Calculated properties

amorphous Ta2O5 with 4.7 OH per nm², tricarbonyl(2,3-dimethylbutadiene)ruthenium adsorbed, 1.27 nm² cell by transition-state theory on r2SCAN+rVV10 (remark: not checked against measurements; one patch of a glass that a learned potential made; the slab has a lower form) -> Arrhenius E_des for intact molecular desorption at 250 °C 1.06 eV, log10 of the prefactor of molecular desorption in s⁻¹ at 250 °C 18.3, base-10 logarithm of the rate constant for desorption of the intact molecule in s⁻¹ at 150 °C 5.6, base-10 logarithm of the rate constant for desorption of the intact molecule in s⁻¹ at 250 °C 8.1, base-10 logarithm of the rate constant for desorption of the intact molecule in s⁻¹ at 350 °C 9.7, base-10 logarithm of the rate constant for desorption of the intact molecule in s⁻¹ at 450 °C 10.8
pristine amorphous HfO2, MoO2Cl2 adsorbed on a full inhibitor layer of butanethiol (bound by BuSH → C4H9S* + H*; 0.8 per nm²), 1.19 nm² cell by transition-state theory on r2SCAN+rVV10 (remark: not checked against measurements; one patch of a glass that a learned potential made; with estimated vibrations) -> Arrhenius E_des for intact molecular desorption at 400 °C 2.44 eV, log10 of the prefactor of molecular desorption in s⁻¹ at 400 °C 18.6, base-10 logarithm of the rate constant for desorption of the intact molecule in s⁻¹ at 250 °C -4.8, base-10 logarithm of the rate constant for desorption of the intact molecule in s⁻¹ at 400 °C 0.4, base-10 logarithm of the rate constant for desorption of the intact molecule in s⁻¹ at 550 °C 3.7
bare Cu(111) surface, HfCl4 adsorbed on a full inhibitor layer of acetic acid (bound by AcOH → C2H3O2* + ½ H2; 6.7 per nm²), 1.48 nm² cell by transition-state theory on optB88-vdW//r2SCAN+rVV10 (remark: not checked against measurements; the inhibitors move aside, over an unknown barrier; with estimated vibrations) -> Arrhenius E_des for intact molecular desorption at 250 °C 0.83 eV, base-10 logarithm of the rate constant for desorption of the intact molecule in s⁻¹ at 150 °C 6.0, base-10 logarithm of the rate constant for desorption of the intact molecule in s⁻¹ at 250 °C 7.9, base-10 logarithm of the rate constant for desorption of the intact molecule in s⁻¹ at 350 °C 9.2
amorphous SiO2 with 4.1×10¹⁴ OH/cm², dichlorobis(cyclopentadienyl)hafnium adsorbed on a full inhibitor layer of (dimethylamino)trimethylsilane (bound by SiMe3(NMe2) + H* → SiC3H9* + C2H7N; 2.8 per nm²), less one molecule per cell,, 1.45 nm² cell by transition-state theory on rev-vdW-DF2//r2SCAN+rVV10 (remark: not checked against measurements; one patch of a glass that a learned potential made; the slab has a lower form; with estimated vibrations) -> Arrhenius E_des for intact molecular desorption at 250 °C 0.65 eV, base-10 logarithm of the rate constant for desorption of the intact molecule in s⁻¹ at 150 °C 9.9, base-10 logarithm of the rate constant for desorption of the intact molecule in s⁻¹ at 250 °C 11.4, base-10 logarithm of the rate constant for desorption of the intact molecule in s⁻¹ at 350 °C 12.4